Calculated properties

The Na_In defect in bixbyite In2O3 (charge -1, spin 1/2, on the In site with 6 O at a mean 2.18 Å, about C1 symmetry, nucleus: In with 6 O at 2.13 to 2.25 Å, 2.22 Å from the atom with the most spin) was studied in PBEsol on HSE06 geometries (remark: this charge is never the stable one; the isotropic part lacks core polarization), where its isotropic hyperfine coupling constant a_iso for ¹¹⁵In equals -82.6 MHz and its ¹¹⁵In dipolar hyperfine coupling T (A∥ = A_iso + 2T) equals -2.38 MHz.